| Compound | Symmetry | Case | Functional | Remark | Bulk elastic modulus [GPa] |
|---|---|---|---|---|---|
| Co3Ni2 | P4/mmm | - | MACE-MPA-0 (machine-learned potential) | - | 221 |
| V9W4 | R-3m | - | PET-OMat-S (machine-learned potential) | - | 215 |
| Ca2Pt4Si3Ta | P-4m2 | - | PET-OMat-S (machine-learned potential) | - | 131 |
| MnCo3 | P-6m2 | - | rVV10 | doubtful | 213 |
| Ba3Ge2Pb2Zn2 | Cm | - | MACE-MPA-0 (machine-learned potential) | - | 33 |
| antiperovskite InLa3O | - | - | r2SCAN meta-GGA | - | 70 |
| VWAl | P3m1 | - | MACE-MPA-0 (machine-learned potential) | - | 218 |
| Ru2NiSn3 | Cmmm | on the lattice of Fe2NiSn3 | PET-OMat-S (machine-learned potential) | - | 179 |